Simulation summary

At the TASK level, an interfacial N dangling bond backed by three Ga, with F added, in SiO2 on the polar faces of GaN (1.1 Å into the GaN from interface 2, the N face, (000-1), of GaN against SiO2) (remark: one site in one model; a lower structure may be missing; the passivant doesn't stay bonded at the defect; the defect moves or rebonds away from this site; a nearby site is lower; a lower state of another sort isn't counted; the same calculation in HSE06 missed its lab check) shows a trap energy ET − EV for the 0/-1 transition, with respect to the GaN valence band of 0.47 eV. According to DFT-r2SCAN, a Ga vacancy near the interface of Al2SiO5 on GaN(0001) (3.5 Å into the GaN from interface 1, the Ga face, (0001), of GaN against Al2SiO5) (remark: one site in one model; the defect moves or rebonds away from this site; includes a wider rearrangement of the stack; the same calculation in HSE06 missed its lab check) has a trap energy ET − EV for the +3/+2 transition, with respect to the GaN valence band of 0.94 eV, a trap energy ET − EV for the +2/-1 transition, with respect to the GaN valence band of 1.34 eV and a trap energy ET − EV for the +2/-2 transition, with respect to the GaN valence band of 1.36 eV. At the DFT-r2SCAN level, C on Ga's site with added H near the interface of Si3N4 on the polar faces of GaN (5.7 Å into the GaN from interface 1, the Ga face, (0001), of GaN against Si3N4) (remark: one site in one model; the passivant doesn't stay bonded at the defect; the same calculation in HSE06 missed its lab check) shows a trap energy ET − EV for the +2/0 transition, with respect to the GaN valence band of 1.69 eV. At the TASK level, near-interface Ga vacancy in a pseudomorphic Al0.25Ga0.75N/GaN(0001) heterostructure (1.6 Å into the GaN from interface 2, the N face, (000-1), of GaN against Al0.25Ga0.75N, at a site bonded to 4 N) (remark: one site in one model; one charge is only metastable; the defect moves or rebonds away from this site; the same calculation in HSE06 missed its lab check) shows a trap energy ET − EV for the +4/+3 transition, with respect to the GaN valence band of -0.51 eV. At the DFT-HSE06 level, O-vacancy defect near the interface between HfO2 and GaN(0001) (2.1 Å into the amorphous HfO2 from interface 2, the N face, (000-1), of GaN against HfO2, at a site bonded to 3 Hf) (remark: one site in one model; a lower structure may be missing; this method missed its lab check) shows a trap energy ET − EV for the +2/+1 transition, with respect to the GaN valence band of 2.51 eV, a depth of the (+2/+1) level below the GaN conduction band minimum of 0.70 eV, a +2/+1 trap level above the valence band edge of amorphous HfO2 of 3.30 eV and a (+2/+1) charge transition level below the CBM of amorphous HfO2 of 2.25 eV. At the TASK level, an N vacancy near the interface of Al0.5Ga0.5N strained in-plane to the GaN(0001) lattice (6.1 Å into the GaN from interface 2, the N face, (000-1), of GaN against Al0.5Ga0.5N, at a site bonded to 4 Ga) (remark: one site in one model; a metastable level in HSE06; the same calculation in HSE06 missed its lab check) shows a trap energy ET − EV for the +3/+2 transition, with respect to the GaN valence band of 0.06 eV. According to HISS, the N_O defect near the Al2O3-on-GaN(0001) interface (1.8 Å into the amorphous Al2O3 from interface 2, the N face, (000-1), of GaN against Al2O3, at a site bonded to 3 Al) (remark: one site in one model; a metastable level in HSE06; the same calculation in HSE06 missed its lab check) has a trap energy ET − EV for the +1/0 transition, with respect to the GaN valence band of 0.83 eV.